DFT results

Calculations on an F atom (in F3Mo; bonded to Mo; accepting an H bond from O; one of 3 alike) of the adsorbed product of the step O-H* + (O)2MoF4* → (O)3MoF3* + HF (earlier: MoF6 binds at O-H and loses F as HF, then the grafted group loses F as HF to another O-H) on surface-hydroxylated (0001) α-Al2O3 (areal density of bridging OH = 15.3 nm⁻²) (coverage 0.73 per nm²) with r2SCAN+rVV10 (remark: the product may have lower forms) yield a bond length F-Mo of 1.94 Å, a hydrogen-bond length from H to its acceptor (accepted from O) of 1.76 Å and a height above the adsorbate-free surface's top heavy atom of 2.1 Å.